Computed values

According to r2SCAN, HfTi2C3 (space group #71) has a L* (CIELAB colour) of 73, a colour parameter a* of 1, a b* value of 1 and a metric chroma C*_ab of 1.
According to r2SCAN, SrPt6Ga12 (space group #166) has a N(E_F) of 0.16 per eV per atom.
At the r2SCAN level, Rh6In2C (space group #123) shows a N(E_F) of 0.90 per eV per atom.
According to r2SCAN, LiNpCu2P2 (space group #164) has a (V_xx − V_yy)/V_zz at the P site of 0.00.